Simulation summary

Mg2MnSe3 (space group Cm), neutral Se vacancy (next to 2 Mg and 2 Mn), 30-atom cell by PBEsol+DMFT (remark: not the ground state) -> largest lasting moment of a d shell in the paramagnet 4.862 μB, largest instantaneous moment of a d shell 4.877 μB
Cu2GaBS4 (space group C2) by DFT (r2SCAN) -> volume 16 Å³ per atom
lanthanum nickel telluride La5NiTe2 (space group Pbam) by DFT (PBEsol) -> bulk modulus 52 GPa
calcium manganese fluoride CaMnF6 (space group Fm-3m), (001) facet, 4.0 Å film by hybrid DFT (HSE06) -> net magnetic moment 0.4 μB per atom